DFT results

At the rev-vdW-DF2 level, the reaction Rh(C2H4)2(acac)* → Rh(C2H4)2* + acac* on Rh(211) precovered with 11.2 B per nm² (1.78 nm² cell, acac: acetylacetonate) (remark: DFT didn't follow the whole path) shows a Rh–O distance in the transition state, breaking bond of 2.25 Å, a rigid-slab imaginary frequency at the first-order saddle point, given as a positive number of 17 cm⁻¹, a total net Bader charge of the adsorbed species in the TS geometry of -0.29 e and a zero-point energy contribution to the forward activation barrier of -0.05 eV. According to rev-vdW-DF2, the reaction Rh(acac)(CO)* → Rh(acac)* + CO* on Al/Rh-terminated RhAl(110) (acac: acetylacetonate) (remark: an earlier saddle may be higher) has a Rh–O distance in the transition state, breaking bond of 2.48 Å, a rigid-slab imaginary frequency at the first-order saddle point, given as a positive number of 101 cm⁻¹, a total net Bader charge of the adsorbed species in the TS geometry of -2.24 e and a zero-point energy contribution to the forward activation barrier of -0.03 eV.